Calculated properties

α-quartz SiO2(0001) (bare, siloxane-bridged surface, no silanols), etch step (*O)2SiF2 + HF(g) + NH3(g) → (*O)SiF3 + *OH + NH3(g) (HF breaking the Si-O back bond, with NH3 as the proton's relay; once the site has reacted with 2 HF), 1.44 nm² supercell | r2SCAN+rVV10 (remark: not checked against measurements) | simultaneous adsorption energy of both reactant molecules (below zero when bound) -1.19 eV | relative energy of the separated products (separated reactants = 0) -0.41 eV | net energy change from separated reactants to separated products at the best site located -0.61 eV | adsorbed product complex energy with respect to the isolated reactants -1.23 eV
monoclinic HfO2 (P2_1/c, no. 14), complex of a barium atom occupying a hafnium lattice site and a nitrogen atom occupying an oxygen lattice site (Ba_Hf–N_O), charge +2, spin 1/2, on the O site with 3 Hf at a mean 2.08 Å, about C1 symmetry, nucleus: O with 1 N at 1.36 Å, 2 Hf at 2.15 to 2.27 Å and 1 Ba at 2.54 Å, 1.36 Å from the atom with the most spin | hybrid DFT (HSE06) | p-projected spin magnetization within the atom's PAW sphere 0.102 electrons
monoclinic ZrO2 (P21/c), Tc on Zr's site, net spin 1 μB at charge -4 and 0 μB at charge -5 | HSE06 + one-dimensional multiphonon theory (remark: one charge is never the lowest (negative U); the repulsion is overstated; such values missed their lab check badly, and real capture can be far faster) | electron capture cross section by direct multiphonon emission at 300 K for the defect in charge state -4 1.1e-21 cm² | electron capture cross section by direct multiphonon emission at 150 K for the defect in charge state -4 1.3e-23 cm² | electron capture cross section by direct multiphonon emission at 450 K for the defect in charge state -4 8.7e-21 cm² | nonradiative electron capture coefficient at 300 K, direct multiphonon emission, for a center initially in charge state -4 7.2e-15 cm³/s | local Arrhenius activation energy of the electron-capture cross-section σn at about 300 K, trap charge -4 before capture 0.14 eV
Si(111) with a monolayer of Br (one on each outermost Si atom), etch step (*Si)3SiBr + MeOH(g) → (*Si)3Si(OCH3) + HBr(g) (MeOH replacing Br), 1.15 nm² supercell | r2SCAN+rVV10 | zero-point contribution to the activation barrier measured from the adsorbed reactant 0.03 eV | change in zero-point energy from the separated reactants to the transition state 0.05 eV | ZPE(adsorbed reactant state) − ZPE(separated reactants) 0.02 eV | ZPE correction to the reaction energy (separated reactants → separated products) -0.10 eV